Simulation summary

tetragonal CrNiPt6 (P4/mmm) by r2SCAN => DOS at the Fermi level 1.25 per eV per atom
cubic Al2Np (Fd-3m) by r2SCAN => DOS at the Fermi level 0.56 per eV per atom
SrIrZn2 (Cmcm) by r2SCAN => DOS at the Fermi level 0.55 per eV per atom
cubic PtTa3 (Pm-3n) by r2SCAN => DOS at the Fermi level 1.23 per eV per atom
monoclinic Ge3PdSc2 (Cm) by r2SCAN => DOS at the Fermi level 0.54 per eV per atom
La4SnAs2 (I-42d) by r2SCAN+rVV10 => DOS at the Fermi level 0.90 per eV per atom
tetragonal FeMoTa (P4/nmm) by r2SCAN => DOS at the Fermi level 0.53 per eV per atom
monoclinic Cl12Cu5Ir (C2/m) by r2SCAN+U+rVV10 => DOS at the Fermi level 0.27 per eV per atom
orthorhombic CuKSeTe2Zr (Cmcm) by r2SCAN+rVV10 => DOS at the Fermi level 0.023 per eV per atom
tetragonal BiIn2Mg2 (P4/mbm) by r2SCAN+rVV10 => DOS at the Fermi level 0.37 per eV per atom
CeNi5Sn (P63/mmc) by r2SCAN => DOS at the Fermi level 0.73 per eV per atom
tetragonal Mo4PdV5 (P4/mmm) by r2SCAN => DOS at the Fermi level 0.75 per eV per atom
rhombohedral Ag4LaMg3 (R-3m) by r2SCAN => DOS at the Fermi level 0.62 per eV per atom
tetragonal Pb2Pu (I41/amd) by r2SCAN => DOS at the Fermi level 1.01 per eV per atom
BaMo6Te3S3 (P-6) by r2SCAN+rVV10 => DOS at the Fermi level 0.013 per eV per atom
orthorhombic GePd2Sr (Pnma) by r2SCAN => DOS at the Fermi level 0.39 per eV per atom
Ca2RhPt3Ga4 (P-4m2) by r2SCAN => DOS at the Fermi level 0.36 per eV per atom
La2Fe2Si2C (C2/m) by r2SCAN => DOS at the Fermi level 0.23 per eV per atom
tetragonal Au2La (I41/amd) by r2SCAN => DOS at the Fermi level 0.48 per eV per atom
cubic Cu4NiSc (F-43m) by r2SCAN => DOS at the Fermi level 0.77 per eV per atom
hexagonal Fe3Nb2Zn (P63/mmc) by r2SCAN => DOS at the Fermi level 0.84 per eV per atom
rhombohedral Cu6Pd12Sn (R-3) by r2SCAN => DOS at the Fermi level 0.54 per eV per atom
orthorhombic Fe5Ge3 (Cmcm) by r2SCAN => DOS at the Fermi level 0.53 per eV per atom
monoclinic IrRhY4 (C2/c) by r2SCAN => DOS at the Fermi level 0.89 per eV per atom
BaNi5Sb3 (Cmcm) by r2SCAN => DOS at the Fermi level 0.55 per eV per atom
cubic CoMnTi2 (Fm-3m) by r2SCAN => DOS at the Fermi level 0.28 per eV per atom
orthorhombic B7IrY3 (Cmcm) by r2SCAN => DOS at the Fermi level 0.21 per eV per atom
monoclinic PSe3U4 (P2/m) by r2SCAN => DOS at the Fermi level 0.54 per eV per atom
monoclinic CoFeSn2 (P2/m) by r2SCAN => DOS at the Fermi level 0.38 per eV per atom
tetragonal B2CrTa2 (P4/mbm) by r2SCAN => DOS at the Fermi level 0.27 per eV per atom
tetragonal Ca5GaPd2 (I4/mcm) by r2SCAN => DOS at the Fermi level 0.27 per eV per atom
trigonal Am6CdS14Si2 (P3) by r2SCAN => DOS at the Fermi level 0.46 per eV per atom